Crystal  Space group  Case  Method  Result
Sc9Ga3O2  P-3m1  substitutional Pb on the Ga site (Pb_Ga) (site 2 of 2), sublattice concentration 1/6  r2SCAN+SOC  electronic density of states near the Fermi level (within about 0.4 eV) 0.866 states/eV per atom
MgFeIr2  P4/mmm  neutral Ir vacancy (V_Ir), 32-atom host supercell  AM05  electronic density of states near the Fermi level (within about 0.4 eV) 0.892 states/eV per atom; M_tot per cell 0.001 μB; max. atomic spin moment m_s 2.228 μB
Fe2RhPd  P4/mmm  substitutional In on the Pd site (In_Pd), sublattice concentration 1/8  PBEsol  electronic density of states near the Fermi level (within about 0.4 eV) 0.901 states/eV per atom; M_tot per cell 0.000 μB; max. atomic spin moment m_s 2.845 μB
TiTaAl4  Cmcm  neutral H interstitial defect (H_i), 36-atom host supercell  PBEsol  electronic density of states near the Fermi level (within about 0.4 eV) 0.450 states/eV per atom
Al4HfZr2C6  R3m  neutral Hf vacancy (V_Hf), 52-atom host supercell  PBEsol  electronic density of states near the Fermi level (within about 0.4 eV) 0.276 states/eV per atom
ScIr2In  Fm-3m  Sn substituting for In, 1 in 8  TM  electronic density of states near the Fermi level (within about 0.4 eV) 0.456 states/eV per atom
TiTaC  P3m1  -  LDA  electronic density of states near the Fermi level (within about 0.4 eV) 0.771 states/eV per atom
HfNbSn2S8  P3m1  substitutional Sb on the Sn site (Sb_Sn) (site 2 of 2), sublattice concentration 1/6  r2SCAN+D3(BJ)  electronic density of states near the Fermi level (within about 0.4 eV) 0.247 states/eV per atom
VSi2  I4/mmm  Ge substituting for Si, 1 in 18  r2SCAN+SOC  electronic density of states near the Fermi level (within about 0.4 eV) 0.403 states/eV per atom
Nb2C  Pbcn  Mo substituting for Nb, 1 in 16  r²SCAN  electronic density of states near the Fermi level (within about 0.4 eV) 0.425 states/eV per atom
VPd3Au12  P4/mmm  -  r²SCAN  electronic density of states near the Fermi level (within about 0.4 eV) 0.437 states/eV per atom; spin polarisation of the electronic states near the Fermi level 23.71 %; max. atomic spin moment m_s 2.623 μB
Y6SbTe3S2  C2/m  neutral Te vacancy (V_Te) (site 1 of 2), 36-atom host supercell  r²SCAN  electronic density of states near the Fermi level (within about 0.4 eV) 0.437 states/eV per atom